{"formula": "4H-carborundum", "case": "interstitial Au atom, 4H polytype, charge +2, spin 1/2, about Cs symmetry, nucleus: Si with 4 C at 1.84 to 1.90 Å, 1 Au at 2.31 Å and 5 Si at 2.40 to 2.49 Å, part of the defect, 3.72 Å from the atom with the most spin", "xc": "PBEsol on HSE06 geometries", "remark": "the isotropic part lacks core polarization", "isotropic ²⁹Si hyperfine coupling a [MHz]": -16.3, "axial ²⁹Si hyperfine coupling b (A∥ = a + 2b) [MHz]": -1.36}
{"formula": "diamond cubic Si", "sg": "Fd-3m", "case": "S on Si's site next to interstitial N, charge 0, spin 1/2, about Cs symmetry, nucleus: Si with 1 N at 1.77 Å and 3 Si at 2.24 to 2.34 Å, 4.38 Å from the atom with the most spin", "xc": "HSE06", "remark": "the cell is far too small for this state; the isotropic part lacks core polarization", "isotropic ²⁹Si hyperfine coupling a [MHz]": -46.8, "axial ²⁹Si hyperfine coupling b (A∥ = a + 2b) [MHz]": -1.02}
{"formula": "theta-Al2O3", "sg": "C2/m", "case": "Mg on Al's site next to Si on Al's site, charge +1, spin 1/2, on the Al site with 4 O at a mean 1.77 Å and the Al site with 6 O at a mean 1.93 Å, about C1 symmetry, nucleus: Si with 4 O at 1.62 to 1.67 Å, part of the defect, 4.38 Å from the atom with the most spin", "xc": "HSE06", "remark": "HSE06, which gave the structure, may spread the hole too far; the isotropic part lacks core polarization", "isotropic ²⁹Si hyperfine coupling a [MHz]": 0.16, "axial ²⁹Si hyperfine coupling b (A∥ = a + 2b) [MHz]": -0.22}
{"formula": "HfSiO₄ (hafnium(IV) silicate)", "sg": "I4₁/amd", "case": "Hf-site Co, charge 0, spin 5/2, about Cs symmetry, nucleus: Si with 4 O at 1.58 to 1.66 Å, 3.3 Å from the atom with the most spin", "xc": "HSE06", "remark": "the isotropic part lacks core polarization", "isotropic ²⁹Si hyperfine coupling a [MHz]": 5.92, "axial ²⁹Si hyperfine coupling b (A∥ = a + 2b) [MHz]": -0.27}
{"formula": "beta-trisilicon tetranitride", "case": "Si-site Tc, charge -2, spin 1/2, about C1 symmetry, nucleus: Si with 4 N at 1.64 to 1.77 Å, 2.94 Å from the atom with the most spin", "xc": "DD-PBE0 on HSE06 geometries", "remark": "the isotropic part lacks core polarization", "isotropic ²⁹Si hyperfine coupling a [MHz]": -17.6, "axial ²⁹Si hyperfine coupling b (A∥ = a + 2b) [MHz]": -1.31}
{"formula": "zinc-blende SiGe", "case": "Si-site Zn, an ordered alloy, charge -1, spin 1/2, about Cs symmetry, nucleus: Si with 4 Ge at 2.40 to 2.41 Å, 6.08 Å from the atom with the most spin", "xc": "r²SCAN on HSE06 geometries", "remark": "probably depends on the cell's size; the isotropic part lacks core polarization", "isotropic ²⁹Si hyperfine coupling a [MHz]": -10.2, "axial ²⁹Si hyperfine coupling b (A∥ = a + 2b) [MHz]": -3.43}
{"formula": "quartz (silicon(IV) oxide)", "sg": "P3₂21", "case": "O-site C adjacent to an interstitial K atom, charge +1, spin 1, about C1 symmetry, nucleus: Si with 4 O at 1.61 to 1.62 Å, 4.32 Å from the atom with the most spin", "xc": "DD-PBE0 on HSE06 geometries", "remark": "the isotropic part lacks core polarization", "isotropic ²⁹Si hyperfine coupling a [MHz]": -3.41, "axial ²⁹Si hyperfine coupling b (A∥ = a + 2b) [MHz]": -0.43}
{"formula": "Si2N2O", "sg": "Cmc21", "case": "Cr on Si's site, charge -2, spin 2, about C1 symmetry, nucleus: Si with 1 O at 1.58 Å and 3 N at 1.74 to 1.75 Å, 2.98 Å from the atom with the most spin", "xc": "PBEsol on HSE06 geometries", "remark": "the isotropic part lacks core polarization", "isotropic ²⁹Si hyperfine coupling a [MHz]": -5.84, "axial ²⁹Si hyperfine coupling b (A∥ = a + 2b) [MHz]": -0.48}